Computed values

With HSE06, we obtain for Bi replacing As in monoclinic As2Se3 [#14] (4e site, 3-fold Se coordination, ⟨d⟩ = 2.43 Å) a nearest-neighbour Bi–Se distance, charge state 0 of 2.65 angstrom and an off-center displacement of Bi (charge state 0) of 0.24 angstrom.